First-principles data

Q: What does LAK ΔSCF on r2SCAN geometries give for an O atom (neighbours Ga at 1.89 Å (which has 3 O), Ga at 1.89 Å (4 O), Zn at 1.95 Å (4 O); 3.06 Å from the defect) at an O vacancy (charge 0; the missing O was bonded to 3 Ga; nearest metals Ga at 1.3 Å, Ga at 1.8 Å, Ga at 2.9 Å, Zn at 3.4 Å and Ga at 3.5 Å) in amorphous Ga-Zn oxide (Ga:Zn = 2:1) (remark: not checked against measurements; a learned potential made the glass; includes a lasting rearrangement of the glass)?
A: The O 1s XPS binding energy shift vs. the mean over O atoms in the defect-free film is -0.48 eV.

Q: What does LAK on r2SCAN geometries give for a Ga atom (bonded to 4 O; 3.52 Å from the defect) at an O vacancy holding one H (charge +1; as H on metal; the missing O was bonded to 1 Ga and 2 Zn; nearest metals Ga at 1.9 Å, Zn at 1.9 Å, Zn at 2.5 Å, Ga at 3.3 Å and Zn at 3.4 Å) in non-crystalline In–Ga–Zn oxide with [In]:[Ga]:[Zn] = 1:1:2 (remark: such values missed their lab check; a learned potential made the glass)?
A: The C_Q (e²qQ/h) of ⁷¹Ga is -20.7 MHz.

Task: estimate the r2SCAN molecular dynamics result for one impact of a neutral 35 eV Ar atom on rearranged form of bare β-Si3N4(0001) (incident along the normal, aimed at a point 0.1 Å from the highest atom, which is N, on a line that passes 0.10 Å from N at the top and 1.47 Å from Si 0.6 Å below the top, slab at 0 K, at the moment of the greatest force on the projectile) (remark: the slab is thin for this impact; one trajectory, not a mean).
Answer: projectile depth below the topmost host atom (negative if above) -1.35 Å

Task: estimate the rev-vdW-DF2 result for a 6-atom Sb cluster on bare Si(100), with buckled dimers (p(2×2)) (unreacted with the surface) (remark: the same calculation in r2SCAN+rVV10 missed its lab check).
Answer: energy difference between heaped or upright and flat-lying structures (former minus latter) 0.56 eV

Q: What does PBEsol on r2SCAN+rVV10 geometries give for an MFM capacitor at V = 0 (film: Pca21 Hf0.5Zr0.5O2 (001), both electrodes: TiN (111) with Ti termination) (8 cation planes thick, ordered alloy, rock-salt TiN strained to fit the film, abrupt single-domain model, polarization counted from cubic fluorite, with Ta in place of all the outermost cations and 1/2 O added for each outermost cation at its top interface, polarized toward the top interface) (remark: the same calculation in HSE06 missed its lab check)?
A: The n-type SBH (polarization away from the interface) is 0.76 eV, the n-type Schottky barrier with polarisation pointing towards the interface is 0.98 eV, the hole injection barrier at the electrode from which the polarization points away is 3.29 eV and the hole SBH at the interface on the head side of the polarization vector is 3.07 eV.

Task: estimate the r2SCAN on HSE06 geometries result for a vanadium atom occupying a Zr lattice site in m-zirconia (charge 0, spin 1/2, about C1 symmetry, nucleus: Zr with 7 O at 2.07 to 2.28 Å, 3.31 Å from the atom with the most spin).
Answer: ∫(ρ↑ − ρ↓) dV over the atom's Voronoi cell 0.005 electrons

Task: estimate the HISS result for a substitutional vanadium impurity in diamond (carbon) (spin-polarized, total moment 1 μB at charge state 0 and 2 μB at charge state -1).
Answer: mass-weighted structural difference ΔQ = (Σ mi ΔR_i²)^½ between charge states 0 and -1 0.24 amu^½ Å and largest atomic displacement between the 0 and -1 charge states 0.02 Å

Task: estimate the HSE06//r2SCAN+rVV10 result for the removal of one surface atom as PO(g) on clean InP(110) surface after uptake of 8.2 O atoms/nm² (cell area 1.47 nm²) (remark: not checked against measurements; a rebuilt layer, which a real surface needn't reach; an upper bound).
Answer: lowest removal energy found among the sites, with any ligands supplied by the surface 4.87 eV

Task: estimate the r2SCAN+rVV10 result for the etch reaction ZrF4(s) + 2 N2H4(g) → ZrF4(N2H4)2(g) of ZrF4 (bulk) in C2/c.
Answer: overall energy of reaction per atom etched 0.35 eV

Task: estimate the DD-r2SCAN result for N on O's site in rhombohedral LaAlO3 in R-3c (net spin 2 μB at charge +1 and 1 μB at charge 0) (remark: one charge is never the lowest (negative U); the spin is unsure; such values missed their lab check).
Answer: emission FWHM at 0 K for hole capture in charge state 0 0.50 eV

Task: estimate the transition-state theory with Eckart tunneling on PBE0-D3(BJ)//ωB97X-D3(BJ) (ωB97X-V for some structures) result for the gas-phase ligand exchange Mo((CH3)3CN)2(N(CH3)2)2 + AlH3 → MoH((CH3)3CN)2(N(CH3)2) + AlH2(N(CH3)2) (remark: not checked against measurements; in ωB97M-V at 300 °C it's limited by collisions, so only an upper bound; overstated, as the saddle lies below the reactants; the pair may be trapped as a complex).
Answer: log10 of the high-pressure-limit rate constant (cm³ molecule⁻¹ s⁻¹) at 100 °C -9.4, log10 of the high-pressure-limit rate constant (cm³ molecule⁻¹ s⁻¹) at 200 °C -9.3, log10 of the high-pressure-limit rate constant (cm³ molecule⁻¹ s⁻¹) at 300 °C -9.3 and log10 of the high-pressure-limit rate constant (cm³ molecule⁻¹ s⁻¹) at 400 °C -9.3

Task: estimate the harmonic transition-state theory on RPBE//rev-vdW-DF2 result for the dissociation of adsorbed SiH2CH3 into adsorbed CH3 and SiH2 on Si-terminated ZrSi2(021) (lattice parameters c < a < b) (remark: the barrier may be too low, as DFT didn't follow the whole path; a much lower path may exist).
Answer: log₁₀ of the forward rate constant kf (s⁻¹) at 200 °C -7.7, log₁₀ of the forward rate constant kf (s⁻¹) at 300 °C -4.3, log₁₀ of the forward rate constant kf (s⁻¹) at 400 °C -1.9 and log10 of the reverse rate coefficient in s⁻¹ per surface site at 300 °C, for unit coverages of the reacting species -4.3